Computed values

PtAg2Au5 (Pbam) | DFT-r2SCAN | principal EFG component Vzz at the Pt site -3.72 ×10²¹ V/m² | EFG asymmetry parameter η at the Pt site 0.25
ScTiZnGa (F-43m) | r²SCAN + spin-orbit coupling | anisotropy constant K -0.028 MJ/m³ | E_MAE -0.012 meV per magnetic atom